We ran DFT-r2SCAN on SmCu2Si2 (I4/mmm) (remark: 4f moments left out) and found that its total magnetic moment per atom is 0.0 μB per atom.
When TmVO4 (I41/a) is calculated with DFT-r2SCAN (remark: 4f moments left out), the total magnetic moment per atom is 0.0 μB per atom.
We ran r2SCAN+rVV10 on CsLi2Bi (P63/mmc) and found that its total magnetic moment per atom is 0.0 μB per atom.
We ran DFT-r2SCAN on BaZr4N6 (Cmcm) and found that its total magnetic moment per atom is 0.0 μB per atom.